DFT results

crystal & case & method & remark & carbon 1s ionisation energy referred to the adsorbate-free surface's vacuum level after calibration against a single measured line [eV] \\
\hline
β-Si₃N₄(0001) (6.0 NH₂/nm², 6.0 NH/nm²) & C atom (in C7H9Ru; bonded to 3 C and Ru) of the adsorbed product of the step N-H* + Ru(EtCp)2 → N-Ru(EtCp)* + EtCpH, surface concentration Γ = 0.67 nm⁻² & PBEsol ΔSCF on r2SCAN+rVV10 geometries & its lab check passed, but had no case like this; the product may have lower forms & 289.08 \\